DFT results

* Mg4Se3S [Pm-3m]: MACE-MPA-0+D3(BJ) (machine-learned potential) energy of mixing from MgSe and MgS in the Fm-3m structure 19.25 meV/atom